zinc-blende InP [F-43m], -2.25% uniaxial strain along [001], other dimensions held | GLLB-SC | m_h* (harmonic average over directions) 0.186 m_e [measured: unstrained InP (F-43m): hole mass = 0.4 m_e (298 K)]
CsBr2F [P4/mmm], +1% biaxial strain in the (001) plane | DFT-PBEsol | mean atomic volume 33.0 Å3/atom
CoSbS [P213] | PET-OMAD-S (machine-learned potential) | bulk modulus K 127 GPa
NiCuAl2 [P4/mmm] | DFT-PBEsol | elastic stiffness coefficient c13 134.8 GPa | elastic stiffness coefficient c33 197.6 GPa | elastic stiffness coefficient c44 119.0 GPa | ħω_p (directional average) 6.891 eV | basal-plane Drude plasma energy ħω_p 6.979 eV | unscreened plasma frequency along c 6.711 eV
SnGaCaH [P3m1] | HSE06@PBE | calculated bandgap energy 0.71 eV
GaBAs2 [P-4m2], (001)-plane biaxial strain: -1.2% | hybrid DFT (HSE06) | calculated bandgap energy 1.03 eV
lithium zirconium nitride [P-3m1], uniaxially strained by +1% along [11-20] | DFT-PBEsol | wavenumber of the lowest-lying optical phonon at the Brillouin zone centre (negative if imaginary) 202.6 1/cm | directionally averaged lattice thermal conductivity κ_L at 300 K 12.76 W/(m·K) | κ_L perpendicular to c at 300 K 15.50 W/(m·K) | c-axis component of the lattice thermal conductivity tensor at 300 K 7.289 W/(m·K) | lattice thermal conductivity (κ_xx + κ_yy + κ_zz)/3 at 300 K with one isotope per element 13.07 W/(m·K)
SnZnLu [F-43m] | PET-OMAD-S (machine-learned potential) | formation energy from the elements -0.40 eV/atom